First-principles data

| Compound | Symmetry | System | Theory | Remark | Result |
|---|---|---|---|---|---|
| OsAl | #221 | Re atom occupying an Al lattice site (Re$_{\mathrm{Al}}$), chemical potentials bounded by the elemental phases or spontaneous vacancy formation, competing compounds not considered | DFT (r2SCAN) | not checked against measurements | solution energy (Os-rich, Re from bulk Re) -0.05 eV; solution energy (Al-rich, Re from bulk Re) 0.83 eV |
| elementary step MoF$_5$* → MoF$_4$* + F* on the Si termination of Mo$_3$Si(110) at 17.7 nm⁻² Mo precoverage | - | lateral cell area: 1.35 nm² | harmonic transition-state theory on optB88-vdW//rev-vdW-DF2 | the same calculation in rev-vdW-DF2 missed its lab check on clean surfaces' barriers; an adsorbed state may be short-lived; it may split as it lands; may be too fast, as any rise to the separated fragments isn't counted; further bonds break past the saddle | log10 of the forward rate constant in s⁻¹ (200 °C) 12.4; log10 of the forward rate constant in s⁻¹ (300 °C) 12.4; log10 of the forward rate constant in s⁻¹ (400 °C) 12.5 |
| GaN | - | Al–Be defect pair (Al$_{\mathrm{Ga}}$–Be$_{\mathrm{i}}$), defect charge of +2 | DFT (r2SCAN) | such values missed their lab check, which had only other elements | initial-state Ga 2p binding-energy shift from the perfect crystal (mean over 2 atoms 2.7 Å from the defect's centre) 1.35 eV; initial-state Ga 2p binding-energy shift from the perfect crystal (mean over 2 atoms 2.8 Å from the defect's centre) 1.02 eV; initial-state Ga 2p binding-energy shift from the perfect crystal (mean over 2 atoms 3.3 Å from the defect's centre) 1.08 eV; initial-state Ga 2p binding-energy shift from the perfect crystal (one atom 3.7 Å from the defect's centre) 0.98 eV; initial-state Ga 2p binding-energy shift from the perfect crystal (one atom 4.1 Å from the defect's centre) 0.58 eV |
| interstitial H defect in the near-interface region of an amorphous HfO$_2$/monolayer WS$_2$ stack | - | 0.4 Å deep on the ML WS$_2$ side of interface 2, +1 charge state bonded to 1 O, -1 charge state bonded to 1 Hf | r2SCAN+rVV10 | one site in one model; one charge is only metastable; the same calculation in HSE06 missed its lab check | transition level above valence band of monolayer WS2 (+1/0) 4.32 eV; transition level above valence band of monolayer WS2 (+1/-1) 2.30 eV |
| gas-phase reaction TiPh(OMe)3 → Ti(OMe)3 + Ph | - | - | ωB97M-V//PBE0-D3(BJ) | not checked against measurements | Gibbs energy of reaction at 700 K and 1 bar 139 kJ/mol |
| V_O + F near the interface of m-HfO$_2$(001) on amorphous SiO$_2$ | - | within monoclinic HfO$_2$, 0.7 Å away from interface no. 1 | hybrid DFT (HSE06) | one site in one model; shallow levels aren't counted; its rebonding leaves an atom further out short of a bond | stable charge with the Fermi level at the VBM of monoclinic HfO2 1 e; stable charge with the Fermi level at the CBM of monoclinic HfO2 -1 e |
| 4H-SiC | - | Cl–F defect pair (Cl$_{\mathrm{C}}$–F$_{\mathrm{i}}$), 4H polytype, charge +1, spin 1/2, on the hexagonal site of C, about C1 symmetry, nucleus: Si with 4 C at 1.88 to 1.90 Å and 1 Si at 2.63 Å, 2.63 Å from the atom with the most spin | hybrid DFT (HSE06) | rough, as it's sensitive to the k-mesh; the isotropic part lacks core polarization | principal ²⁹Si hyperfine value (smallest in size) -33.5 MHz; principal ²⁹Si hyperfine value (middle in size) -33.8 MHz; principal ²⁹Si hyperfine value (largest in size) -37.6 MHz |
| diffusion of the pair of substitutional Al and a vacancy on Si sites along the Σ3 (111)[1-10] symmetric tilt grain boundary in fluorite NiSi2 | - | - | RPBE | not checked against measurements | segregation energy from the same defect in bulk NiSi2 (negative if bound) 0.88 eV |
| amorphous Ga-Zn oxide (Ga:Zn = 2:1) | - | O atom (bonded to 3 Ga; 2.62 Å from the defect) at an O vacancy (charge +2; the missing O was bonded to 3 Ga; nearest metals Ga at 2.3 Å, Ga at 2.4 Å, Ga at 2.7 Å, Zn at 2.9 Å and Ga at 3.1 Å) | DFT (r2SCAN) | not checked against measurements; a learned potential made the glass; includes a lasting rearrangement of the glass; without the cell's charged background, about 0.2 eV higher per unit of positive charge; with the core hole its sign may differ | initial-state O 1s binding-energy shift (relative to its element's mean in the defect-free film) 1.04 eV; initial-state O 1s binding-energy shift (relative to the same atom without the defect) 0.61 eV |
| (101) surface of α-cristobalite SiO$_2$ with a single-silanol density of 4.9 nm⁻² | - | etch step (*NH)Si(CH3)3 + H2O(g) → *NH2 + Si(CH3)3(OH)(g) (H2O breaking the last Si-N back bond), 1.63 nm² slab model | r2SCAN+rVV10 | - | length of the new N-H bond in the product 1.01 Å |
| surface reaction CH$_2$NH* → CHNH* + H* over θ-CuAl$_2$(101) (Al/Cu termination) | - | - | optB88-vdW//rev-vdW-DF2 | the same calculation in rev-vdW-DF2 missed its lab check | activation barrier from the adsorbed reactant 1.22 eV; energy of the transition state relative to the gas-phase reactant -0.49 eV |
| wurtzite ZnO | P63mc | Mg on Zn's site next to a vacancy of O, net spin 0 μB at charge +2 and 1 μB at charge +1 | DD-r2SCAN | one charge is never the lowest (negative U); the pair isn't bound at some charges; such values missed their lab check | vertical photoionization energy (electron release from charge +1) 2.12 eV; vertical emission energy if radiative (hole capture at charge +1) 1.23 eV |